Within DFT (r2SCAN), a Zn atom (bonded to 4 O; 3.14 Å from the defect) at an O vacancy holding two H (charge +2; as one H on metal and a hydroxyl; the missing O was bonded to 1 In and 2 Zn; nearest metals Zn at 1.9 Å, Zn at 2.0 Å, In at 2.2 Å, Zn at 2.7 Å and Zn at 3.1 Å) in amorphous phase of In-Ga-Zn-O with 5:1:6 cation stoichiometry (remark: such values missed their lab check; a learned potential made the glass) is found to have a quadrupole coupling C_Q of ⁶⁷Zn of 29.4 MHz and a field-gradient asymmetry η of 0.40.